Computed values

## cubic W3Ta in Pm-3n
hybrid DFT (HSE06) results
computed band gap: 0.00 eV

## hexagonal TiZrSnC in P6_3mc
TPSS results
atomic volume: 16.4 Å^3/atom